First-principles data

CsB$_2$AsO$_6$(010) slab (Pna2$_1$, #33) / r2SCAN / ionization potential: 6.3 eV
rock-salt manganese monoselenide(100) slab / r2SCAN / ionization potential: 4.9 eV
delafossite copper(I) gallium oxide(01-12) slab / r2SCAN / ionization potential: 4.9 eV
AlSbO$_4$ (aluminium antimonate) (Cmmm, #65), (100) facet / r2SCAN / ionization potential: 8.1 eV
MgCdZnAs2 (I41/acd), (112) surface / r2SCAN / ionization potential: 4.3 eV
ZrCuSiAs-type LaZnAsO(102) slab (P4/nmm, #129) / r2SCAN / ionization potential: 3.7 eV
Ti$_6$Sn$_7$O$_{26}$(100) slab (P2$_1$/c, #14) / r2SCAN / ionization potential: 7.1 eV
AlP (aluminum monophosphide) (P6$_3$mc, #186), (11-20) facet / r²SCAN+rVV10 / ionization potential: 6.0 eV